According to r²SCAN, the (001) surface plane of intermetallic Ta$_4$MoFe [P4/mmm, #123] has an E$_{vac}$ − E$_F$ of 4.3 eV.
According to r²SCAN, the (103) surface plane of intermetallic Ta$_2$Mo [I4/mmm, #139] has an E$_{vac}$ − E$_F$ of 4.8 eV.
According to r²SCAN, the (110) surface plane of intermetallic ZrTi$_2$Co$_3$ [P4/mmm, #123] has an E$_{vac}$ − E$_F$ of 4.0 eV.
According to r²SCAN, the (100) surface plane of intermetallic ZrNi$_4$In [F$\bar{4}$3m, #216] has an E$_{vac}$ − E$_F$ of 3.8 eV.
According to r²SCAN, the (211) surface of V2ReOs [Fm-3m] has an E$_{vac}$ − E$_F$ of 4.2 eV.
At the r²SCAN level, the (210) surface of ScHfOs2 [Fm-3m] shows an E$_{vac}$ − E$_F$ of 3.9 eV.
At the r²SCAN level, the (01-15) surface of Hf3Co8Ga [R-3m] shows an E$_{vac}$ − E$_F$ of 4.1 eV.
According to r²SCAN, the (110) surface plane of LiB$_6$ (lithium boride) [Pm$\bar{3}$m, #221] has an E$_{vac}$ − E$_F$ of 4.8 eV.